[r2SCAN] KSn intermetallic [I41/acd, #142]: ΔEf = -0.37 eV per atom
[PBEsol] LN-type zinc tin trioxide: ΔEf = -1.60 eV per atom
[r2SCAN] Tl2GeO3 [Cmc21, #36]: ΔEf = -1.32 eV per atom
[HSE06] CdAl4As4Se [R3m, #160]: ΔEf = -0.63 eV per atom
[r2SCAN] Hf3SnO (hafnium tin oxide) [Cmcm, #63]: ΔEf = -1.23 eV per atom
[r2SCAN] Ga2SiO5 [I41/amd, #141]: ΔEf = -2.38 eV per atom
[r2SCAN] Cs2Ba(TeO3)2 [R-3m]: ΔEf = -1.80 eV per atom
[r2SCAN] dibarium nitride (Ba2N) [R-3m, #166]: ΔEf = -0.59 eV per atom